DFT results

When a shorted capacitor of polar (Pca21) Hf0.5Zr0.5O2 (001) between RuAl(110) electrodes (8 cation planes thick, ordered alloy, CsCl-type RuAl strained to fit the film, abrupt single-domain model, polarization counted from cubic fluorite, with 1/2 N added for each outermost cation at its top interface, at the bottom electrode) is calculated with PBEsol with a finer k-mesh on r²SCAN+rVV10 geometries (remark: the same calculation in r2SCAN+rVV10 missed its lab check; includes any change in the interface's bonding), the change in the electron barrier on polarization switching (pointing away from the electrode minus toward it) is -0.09 eV.
When V_O in a-In-Ga-Zn-O (In:Ga:Zn = 1:2:1) (site-averaged) is calculated with HSE06 (relaxed in HSE06) + transition-state theory with r²SCAN prefactors (remark: a learned potential made the glass; not checked against measurements; leaves out hops that are too fast for the theory, which lowers the mean), the log10 of the lowest-barrier hop's rate per second (charge +2, the vacancy moves, at 250 °C) is 7.0 and the log10 of the lowest-barrier hop's rate per second (charge +2, the vacancy moves, at 400 °C) is 8.3.
When the tungsten sulfide WS2 (P63/mmc) (polytype 2H, shear plane (0001), shear direction [1-100], other σ_ij = 0) is calculated with r²SCAN+rVV10, the gap between the layers (at 5.2% shear strain) is 3.174 Å, the gap between the layers (at 5.7% shear strain) is 3.185 Å, the gap between the layers (at 6.1% shear strain) is 3.192 Å and the gap between the layers (at 7% shear strain) is 3.219 Å.
We ran r²SCAN ΔSCF on an O atom (neighbours Ga at 1.89 Å (which has 4 O), Ga at 1.95 Å (5 O), In at 2.11 Å (6 O)) in amorphous In-Ga oxide (In:Ga = 2:1) (defect-free, quenched sample 8) (remark: not checked against measurements; a learned potential made the glass) and found that its core-level O 1s binding-energy shift (relative to its element's mean in the defect-free film) is 0.40 eV.
When an N atom (bonded to H, N and C) of intact adsorbed benzotriazole on clean (100) surface of germanium with p(2×2) ordering of buckled dimers (adsorption density 0.78 nm⁻²) is calculated with r²SCAN on r²SCAN+rVV10 geometries (remark: less sure, as electrons probably drifted into a level that the hole pulls down), the Bader charge of N (with the core hole, counting its charge) is -0.95 e and the adsorbate's gain of Bader electrons with the core hole (which overstates the charge transfer) is 0.41.
When Rh in an interstitial position (Rh_i) in tantalum nitride Ta2N (P-31m) is calculated with optB86b-vdW on r²SCAN geometries (remark: not checked against measurements; a lower, disordered structure isn't counted), the solution energy (against bulk Rh) is 5.39 eV.
When Pd at the Ga position (PdGa) in CuAu-I ordered InGaAs2 (spin state with total moment 0 μB for defect charge +1 and 1 μB for defect charge 0) is calculated with HSE (remark: such energies were too low in their lab check), the vertical emission energy if radiative (electron capture at charge +1) is 0.52 eV, the vertical photoionization energy (electron release from charge 0) is 0.63 eV and the vertical photoionization energy (hole release from charge +1) is 0.11 eV.
When the reaction O-SnMe(NMe2)2* + H2O → O-SnMe(NMe2)(OH)* + HNMe2 (co-reactant's ligand exchange; following O-H* + SnMe(NMe2)3 → O-SnMe(NMe2)2* + HNMe2; the grafted Sn is bonded to one O and one OH of the surface) on hydroxylated rutile SnO2(110), with 4.7 terminal OH and 4.7 bridging OH per nm² (1.29 nm² cell) is calculated with rev-vdW-DF2//r²SCAN+rVV10 (remark: not checked against measurements; sensitive to the slab's thickness), the adsorption energy before reaction (negative if bound) is -0.69 eV and the reaction energy (from the separated reactants to the separated products) is -0.40 eV.
We ran HSE06 ΔSCF on r²SCAN+rVV10 geometries on an N atom (bonded to 2 C and Zr) of intact adsorbed ZrCp(NMe2)3 on clean amorphous InGaZnO4 surface (adsorption density 0.86 nm⁻²) (remark: not checked against measurements; one small patch, and a learned potential made the glass; at best metastable, as a reacted form is lower) and found that its core-level N 1s binding-energy shift (relative to N bonded to 2 C and Zr in gaseous ZrCp(NMe2)3, a mean over 3 such atoms) is 0.54 eV.
When a free-standing 0.66 nm thick (001) film of Al3Hf (I4/mmm) (D022 structure, 3 atomic layers, both faces Al-terminated, 300 K, current along [110]) is calculated with PBEsol on rescaled r²SCAN geometries (remark: not checked against measurements), the ballistic conductance per width is 5.07 G₀/nm, the ballistic conductance per cross-sectional area is 0.592 ×10¹⁵ S/m², the ratio to the bulk's ballistic conductance per area is 1.28 and the ratio to the bulk's conductivity (at the same constant relaxation time) is 0.907.
When Ga at the Mg position neighboring B at the Mg position (GaMg–BMg) in magnesium oxide MgO (Fm-3m) (charge +1, spin 1/2, about Cs symmetry, nucleus: O with 1 B at 1.53 Å and 5 Mg at 2.09 to 2.39 Å, 1.53 Å from the atom with the most spin) is calculated with HSE (remark: this charge is never the stable one), the isotropic ¹⁷O hyperfine coupling a is -64.3 MHz, the axial ¹⁷O hyperfine coupling b (A∥ = a + 2b) is -6.14 MHz, the quadrupole coupling eQVzz/h of ¹⁷O is -4.29 MHz, the field-gradient asymmetry η is 0.07, the net spin on the atom (in its Voronoi cell) is 0.044 electrons and the net s spin on the atom (in its PAW sphere) is 0.007 electrons.
We ran ωB97X-D3(BJ) (ωB97X-V for some structures) on the exit-channel complex of the gas-phase protolysis Co(CH2CHCH2)(CO)3 + HN(CH3)2 ⟶ Co(N(CH3)2)(CO)3 + CH3CHCH2 (spin singlet) and found that its entropy at 298 K and 1 bar relative to the separated reactants is -173.0 J/(mol K).
We ran RPBE on rescaled r²SCAN geometries on helium trapped by the molybdenum vacancy in molybdenum nitride MoN (Pnma) (He surrounded by 6 N and 4 Mo, including the cost of creating the vacancy, relative to gas-phase He and pure elemental Mo) (remark: not checked against measurements; the defect's cell may have distorted, which slightly raises its energy) and found that its solution energy (without zero-point energy) is 2.08 eV and its solution energy (with zero-point energy from r2SCAN) is 2.19 eV.
We ran r²SCAN on r²SCAN+rVV10 geometries on a C atom (bonded to 3 H and N; C-N 1.47 Å; one of 5 alike) of intact adsorbed Al(NMe2)3 on clean Ir(111) surface (adsorption density 0.98 nm⁻²) and found that its Bader charge of C (ground state) is 0.35 e, its Bader charge of C (with the core hole, counting its charge) is -0.79 e, its adsorbate's gain of Bader electrons with the core hole (which overstates the charge transfer) is 0.51 and its range of the initial-state C 1s shifts over the like atoms (highest less lowest) is 0.37 eV.
We ran HSE06 on r²SCAN geometries on the recoil ejection of SiH3 from the surface of Si(110) with one H on every top Si atom and 6.4 per nm² of further H added (recoil group: whole SiH3, direction: outward normal, surface attachment: 1 Si-Si bond, depth of group's Si below highest atom: 1.36 Å, cell: 1.25 nm², temperature: 0 K) (remark: the same calculation in r2SCAN missed its lab check on differences between elements' cohesive energies) and found that its frozen-atom removal energy (to take neutral SiH3 far away with every atom frozen) is 3.15 eV.
We ran HSE on Ta at the Hf position neighboring Al at the Hf position (TaHf–AlHf) in hafnium zirconium oxide HfZrO4 (Pc) (chemically ordered alloy, most stable configuration at every charge state) (remark: the supercell may bias an open shell's anisotropy; it may have changed its form; not checked against measurements) and found that its transition level above the valence band top at -2% biaxial strain in the (001) plane (0/-1) is 5.009 eV.
When an O vacancy with added S near the interface of amorphous ZrO2 on amorphous Al2O3 (0.1 Å into the amorphous Al2O3 from interface 1) is calculated with HSE (remark: one site in one model; this method missed its lab check), the isotropic S-33 hyperfine coupling of the atom with the most spin (charge state +3) is 42.7 MHz.
We ran PBEsol ΔSCF on r²SCAN+rVV10 geometries on a Cl atom (bonded to 3 Ta of the surface; one of 3 alike) of reacted SiCl4 (split into ClSi (on Ta) and 3 × Cl (on Ta)) on bare Ta(110) (coverage 0.81 per nm²) (remark: not checked against measurements; other products may be lower) and found that its core-level Cl 2p3/2 binding-energy shift (relative to Cl bonded to Si in gaseous SiCl4, after adding the adsorbate-free surface's work function) is -2.12 eV.
We ran harmonic transition-state theory on RPBE//rev-vdW-DF2 on the reaction N2H4* → 2 NH2* on Rh(211) precovered with 1.7 (Cp) per nm² (1.78 nm² cell) (remark: the search may have missed a lower arrangement of the layer; any barrier to entering the layer is left out) and found that its log10 of the reaction probability per collision from the gas (300 °C, if the layer doesn't block it) is -0.6.
We ran rev-vdW-DF2 on the reaction CpH* → (Cp)* + H* on Si-terminated NiSi2(111) precovered with 15.6 Si per nm² (surface cell area 1.15 nm²) (remark: the surface itself rearranges; the layer rearranges into a lower form than its reference) and found that its C-H distance in the transition state (breaking bond) is 1.50 Å, its magnitude of the transition state's imaginary frequency (rigid slab) is 1198 cm-1, its net Bader charge on the adsorbate in the transition state is -0.65 e and its zero-point correction to the forward barrier is -0.21 eV.
When an O atom (bonded to 5 Zn; 3.33 Å from the defect) at interstitial H (charge +1; as a hydroxyl; nearest metals Zn at 2.4 Å, Zn at 2.5 Å, Zn at 2.5 Å, Zn at 2.6 Å and Zn at 2.6 Å) in amorphous gallium zinc oxide with an atomic Ga:Zn ratio of 1:5 is calculated with HSE06 on r²SCAN geometries (remark: such values missed their lab check; a learned potential made the glass), the quadrupole coupling C_Q of ¹⁷O is 3.69 MHz.
When a surface O atom (bonded to Hf, and to Si of the adsorbate; 0.8 Å above the adsorbate-free surface's top heavy atom) beside reacted Si2Cl6 (split into Cl4Si2 (on O) and 2 × Cl (on Hf)) on pristine monoclinic HfO2(001) (adsorption density 0.95 nm⁻²) is calculated with r²SCAN+rVV10 (remark: the surface is metastable, as it has a lower form; other products may be lower), the bond length O-Hf is 1.94 Å and the bond length O-Si (to the adsorbate) is 1.61 Å.
When an O atom (neighbours In at 2.08 Å (which has 4 O), In at 2.19 Å (5 O), In at 2.22 Å (5 O); 2.12 Å from the defect) at an O vacancy with one H 4.0 Å away (charge -1; as H on metal; the missing O was bonded to 4 In; the metals nearest to the vacant site are In at 1.7 Å, In at 1.9 Å, In at 2.0 Å, Zn at 3.7 Å and Ga at 3.8 Å) in a-InGaZnO (In:Ga:Zn = 4:1:1) is calculated with LAK ΔSCF on r²SCAN geometries (remark: not checked against measurements; a learned potential made the glass; metals trap two of the electrons, and in HSE06 such forms are almost never as stable as charge +1; without the cell's charged background, about 0.2 eV higher per unit of positive charge), the core-level O 1s binding-energy shift (relative to its element's mean in the defect-free film) is -0.86 eV.
We ran r²SCAN with half a core hole on an O atom (neighbours Ga at 1.81 Å (which has 4 O), Zn at 1.96 Å (4 O), Zn at 2.13 Å (6 O)) in amorphous gallium zinc oxide with an atomic Ga:Zn ratio of 5:1 (melt-quench model no. 5, without defects, 1 eV smearing, energy calibration from the experimental ZnO peak position) (remark: not checked against measurements; a learned potential made the glass) and found that its peak cross-section of the O K-edge absorption (1st of 3 peaks) is 1.16 Mb, its peak cross-section of the O K-edge absorption (2nd of 3 peaks) is 0.76 Mb and its peak cross-section of the O K-edge absorption (3rd of 3 peaks) is 0.40 Mb.